Simulation summary

Sr2Hf2O5Te in #97 (at 2 gigapascals) was studied in GGA-PBEsol, where its mean atomic volume equals 16 Å^3/atom.
Within LDA, wurtzite SiGe in P63mc (remark: doubtful: it includes the strain energy of another functional's geometry) is found to have a ΔE relative to I-4m2 of 10.37 meV per atom.